r2SCAN meta-GGA predicts that a substitutional Sb impurity complexed with O in an interstitial position (Sb(Ge)–O(i)) in Ge (experimental lattice constants, q = +1) has a Ge Bader charge (one atom, 4.8 Å from the defect center) of 0.01 e, a Ge Bader charge (one atom, 5.0 Å from the defect center) of -0.03 e and a Ge Bader charge (one atom, 5.4 Å from the defect center) of 0.01 e.